HSE06 predicts that triclinic sodium thallium manganese chloride Na2TlMnCl8 (P-1, triclinic) has a magnitude of the largest Mn magnetic moment within atomic spheres of 3.74 μ_B.
HSE06 gives K3Y2TiS6 (C2/m) a magnitude of the largest Ti magnetic moment within atomic spheres of 0.84 μ_B.
HSE06 gives hexagonal nickel gold oxide NiAuO2 (P6_3/mmc, hexagonal) a magnitude of the largest Ni magnetic moment within atomic spheres of 1.41 μ_B and a magnitude of the largest Au magnetic moment within atomic spheres of 0.17 μ_B.
HSE06 predicts that triclinic calcium cobalt oxide Ca3Co4O9 (P1, triclinic) has a magnitude of the largest Co magnetic moment within atomic spheres of 2.87 μ_B and a magnitude of the largest O magnetic moment within atomic spheres of 0.35 μ_B.
HSE06 gives rhombohedral indium chromium vanadium oxide InCr2VO6 (R3, rhombohedral) a magnitude of the largest Cr magnetic moment within atomic spheres of 2.46 μ_B and a magnitude of the largest V magnetic moment within atomic spheres of 1.55 μ_B.
HSE06 predicts that Sr7CaMn2Fe6O24 (Amm2) has a magnitude of the largest Fe magnetic moment within atomic spheres of 3.54 μ_B and a magnitude of the largest Mn magnetic moment within atomic spheres of 2.81 μ_B.
HSE06 predicts that triclinic Co2P3O10 (P-1, triclinic) has a magnitude of the largest Co magnetic moment within atomic spheres of 3.01 μ_B and a magnitude of the largest O magnetic moment within atomic spheres of 0.16 μ_B.
HSE06 gives tetragonal Sr2CaBi2Cu2O8 (I4/mmm, tetragonal) a magnitude of the largest Cu magnetic moment within atomic spheres of 0.58 μ_B.